Simulation summary

formula, space group, case, functional, remark, result
AlN(10-10) fully covered with Al–NH2 and N–H groups (one adsorbate per top-layer Al or N), -, "band of the rock of NH2 bonded to Al and Mo (one mode per cell) at the reacting site after the step N-H* + MoO2Cl2 → N-MoO2Cl* + HCl, supercell cross-section 0.9 nm²", DFT (PBEsol), "the product may have lower forms; less sure, as it couples to atoms that were held", harmonic vibrational frequency 598 cm-1
α-cristobalite SiO2(101) with 4.9 single silanols per nm², -, "band of the Si-O stretch of OH bonded to Si (mixed with the motion of the slab's own bonds; 2 modes per cell) at the reacting site before the step O-HfBr3* + H → O-HfBr2* + HBr (earlier: HfBr4 binds at O-H and loses Br as HBr), 1.6 nm² cell", r2SCAN+rVV10, such values missed their lab check in r2SCAN+rVV10, intensity-weighted mean harmonic frequency 952 cm-1; harmonic wavenumber with deuterium substituted for hydrogen 931 cm-1
indium phosphide (InP), -, "P_In–H_i center, charge +1, C3v symmetry, local vibrational mode: the 2nd highest of 9 found about its light atoms, a bend or wag of H across its bond to P, 2-fold degenerate", DFT (r2SCAN), further local modes may be missing, "harmonic frequency 745 cm-1; harmonic vibrational frequency (64-site supercell, single k-point) 731 cm-1; harmonic frequency with the defect's H replaced by D 534 cm-1"
amorphous InGaZnO4 slab bearing 6.9 OH per square nanometer of surface, -, "band of the Ga-O stretch of O bonded to Al, Ga and In (mixed with the Al-O stretch of O bonded to Al, Ga and In; skeletal bend at In bonded to five O; one mode per cell) at the reacting site after the step O-H* + AlMe3 → O-AlMe2* + CH4, supercell cross-section 1.2 nm²", DFT (PBEsol), "such values missed their lab check in r2SCAN+rVV10; one small patch, and a learned potential made the glass; the product may have lower forms", harmonic vibrational frequency 750 cm-1
Ge(100)-2×1 saturated with one SH and one H per dimer (SH groups aligned on one side of the row), -, "band of the bend of SH bonded to Ge (one mode per cell) at the reacting site after the step S-H* + MoO2Cl2 → S-MoO2Cl* + HCl, supercell cross-section 1.3 nm²", DFT (PBEsol), the product may have lower forms, harmonic vibrational frequency 719 cm-1
amorphous Si3N4 with 4.3 NH2 and 4.3 NH per nm², -, "band of the Si-N stretch of NH2 bonded to Si (mixed with the motion of the slab's own bonds; 6 modes per cell), 1.2 nm² cell", rev-vdW-DF2, "such values missed their lab check in r2SCAN+rVV10; one small patch, and a learned potential made the glass", intensity-weighted mean harmonic frequency 782 cm-1
"Si(111), with one OH on each top Si atom", -, "gain peak (mostly the O-H stretch of OH bonded to Si) in the infrared difference spectrum (after less before, reacting groups only, field normal to the surface, 20 cm-1 line width) of the step O-H* + SiMe3(NMe2) → O-SiMe3* + HNMe2, 1.2 nm² cell", r2SCAN+rVV10, an idealized termination; the product may have lower forms, harmonic vibrational frequency 3754 cm-1
bare ruthenium (0001) substrate, -, "band of the rock of CH3 bonded to Si (the lower in wavenumber of 2 such; 3 modes per cell) at the reacting site after the step SiMe3* → SiMe2* + Me* (earlier: SiMe3(NMe2) dissociates at its bond to NMe2), supercell cross-section 1.0 nm²", DFT (PBEsol), such values missed their lab check in r2SCAN+rVV10; the product may have lower forms, intensity-weighted mean harmonic frequency 680 cm-1
(0001)-oriented α-Al2O3 with a hydroxylated surface (15.3 bridging OH sites/nm²), -, "band of the rock of CH3 bonded to Si (mixed with the bend of OH bonded to two Al; 4 modes per cell) at the reacting site before the step O-H* + O-SiMe2(NMe2)* → (O)2SiMe2* + HNMe2 (earlier: SiMe2(NMe2)2 binds at O-H and loses NMe2 as HNMe2), supercell cross-section 1.4 nm²", DFT (PBEsol), such values missed their lab check in r2SCAN+rVV10, intensity-weighted mean harmonic frequency 771 cm-1
ferroelectric orthorhombic HfO2, -, "C_O–C_O center, charge +4, at a 4-fold site of O, C1 symmetry, local vibrational mode: the 4th highest of 4", DFT (r2SCAN), "its lab check passed, but had no case like this; may lie within the host's longitudinal optical band", harmonic frequency 807 cm-1
HfZrO4, Pc, "N on O's site next to Si on Hf's site, polar orthorhombic phase, Hf and Zr in alternate (001) planes, charge +3, at a 3-fold site of O, C1 symmetry, local vibrational mode: the 2nd highest of 2", HSE06 at r2SCAN's lattice, "its lab check passed, but had no case like this", harmonic frequency 864 cm-1
"W(110), with half a layer of O in threefold hollows (2×1)", -, "band of the rock of CH3 bonded to Si (the highest in wavenumber of 3 such; 3 modes per cell) at the reacting site after the step SiMe3(NMe2) → SiMe3* + NMe2*, 1.1 nm² cell", DFT (PBEsol), such values missed their lab check in r2SCAN+rVV10; the product may have lower forms, intensity-weighted mean harmonic frequency 815 cm-1
4H-SiC, -, "Be_Si–O_i center, 4H polytype, charge 0, Cs symmetry, local vibrational mode: the 2nd highest of 2", HSE06 at r2SCAN's lattice, may lie within the host's longitudinal optical band, "harmonic vibrational frequency (96-site supercell, single k-point) 1014 cm-1"
gallium arsenide (GaAs), -, "B_Ga–V_Ga center, charge -1, Cs symmetry, local vibrational mode: the 2nd highest of 3", DFT (r2SCAN), -, "harmonic frequency 474 cm-1; harmonic vibrational frequency (64-site supercell, single k-point) 483 cm-1; harmonic LVM frequency for ¹⁰B instead of ¹¹B at the defect B site 496 cm-1"
GaN(10-10) fully covered with Ga–NH2 and N–H groups (one adsorbate per top-layer Ga or N), -, "band of the scissor of NH2 bonded to Ga (2 modes per cell) at the reacting site after the step N-H* + HfCl4 → N-HfCl3* + HCl, supercell cross-section 1.0 nm²", rev-vdW-DF2, the product may have lower forms, intensity-weighted mean harmonic frequency 1555 cm-1
baddeleyite (ZrO2), -, "N_O–Ti_Zr center, charge +4, at a 3-fold site of O, C1 symmetry, local vibrational mode: the 2nd highest of 2, an asymmetric O-N-O stretch", DFT (r2SCAN), "its lab check passed, but had no case like this", harmonic frequency 908 cm-1; harmonic frequency ω with nitrogen-15 substituted for the defect's nitrogen-14 atom 890 cm-1; harmonic wavenumber after ¹⁶O → ¹⁸O isotopic substitution of one oxygen atom 1.39 Å from the defect's nitrogen 897 cm-1
zinc-blende SiGe, -, "C_Si–V_Si center, an ordered alloy, charge +1, Cs symmetry, local vibrational mode: the 3rd highest of 3", RPBE at r2SCAN's lattice, the cell may be too small; may depend on the cell's size and k-points, harmonic frequency 486 cm-1
bare molybdenum (110) substrate, -, "band of the Mo-O stretch of O bonded to Mo (one mode per cell) at the reacting site after the step MoOCl4 → MoOCl3* + Cl*, supercell cross-section 1.1 nm²", r2SCAN+rVV10, such values missed their lab check in r2SCAN+rVV10; the product may have lower forms, harmonic vibrational frequency 946 cm-1
bare tantalum (110) substrate, -, "band of the symmetric Ta-C stretch of CH bonded to two C and two Ta (the lower in wavenumber of 2 such; 2 modes per cell) at the reacting site after the step RuCp2 → Ru(C5H5)* + C5H5*, supercell cross-section 1.2 nm²", rev-vdW-DF2, such values missed their lab check in r2SCAN+rVV10; the product may have lower forms, intensity-weighted mean harmonic frequency 317 cm-1